Compound  Symmetry  System  Theory  Remark  Result  experiment
LaZn2Si2N  P4/mmm  -  MACE-MPA-0 (machine-learned potential)  -  Hill-averaged shear modulus G<sub>H</sub> 38.53 GPa; VRH-averaged elastic modulus E 103.6 GPa; stiffness matrix element C11 141.4 GPa; stiffness matrix element C12 105.5 GPa; stiffness matrix element C13 85.21 GPa; stiffness matrix element C33 161.3 GPa  -
MnFe<sub>4</sub>Pt<sub>15</sub>  #123  -  PET-OMat-S (machine-learned potential)  -  incompressibility 201 GPa  -
orthorhombic tridymite (SiO<sub>2</sub>)  #20  +2% uniaxial strain parallel to [100]  hybrid DFT (HSE06)  -  electron band mass 0.56 m_0  SiO2 (amorphous): electron mass 0.5 m_e (film, tunnelling effective mass, thermally grown thin oxide, Fowler-Nordheim tunnelling)
TaW<sub>4</sub>Cr<sub>4</sub>  #139  -  r2SCAN+rVV10  -  DOS within ~0.2 eV of E<sub>F</sub> 0.492 states/eV per atom  -
Ca<sub>2</sub>WInO<sub>6</sub>  #225  -  MACE-MPA-0 (machine-learned potential)  -  volume per atom 13.7 Å^3/atom  -
CoCu<sub>11</sub>  #12  -  r2SCAN+rVV10  -  magnetic moment 0.16 μB per atom  -
BiO2  C2/c  +3% biaxial strain in the (001) plane  DFT (r2SCAN)  -  maximum first-shell bond length around bismuth 2.315 Å; (001) out-of-plane strain -2.842 %  -
Zn<sub>2</sub>Cd<sub>2</sub>S<sub>2</sub>SeTe  #42  -  hybrid DFT (HSE06)  -  theoretical band gap E<sub>g</sub> 1.73 eV  -
Au2HgSnS2Te2  Fmm2  -  DFT (PBEsol)  -  theoretical band gap E<sub>g</sub> 0.00 eV  -
TiPdGe  #62  +0.5% uniaxial strain parallel to [001]  BEEF-vdW  doubtful: the average over energy may be far from the value at the Fermi level itself, and can even change the other way  DOS within ~0.4 eV of E<sub>F</sub> 0.505 states/eV per atom  -
ScInTe<sub>3</sub>  #36  -1.5% uniaxial strain parallel to [100]  HSE06+D3  -  theoretical minimum direct band gap 1.352 eV; E(ε) − E(0) 1.341 meV atom⁻¹; applied uniaxial stress (σ > 0 for tension) -0.829 GPa  -
NaLiCoS<sub>2</sub>  #8  -  DFT (PBEsol)  -  incompressibility 45 GPa  -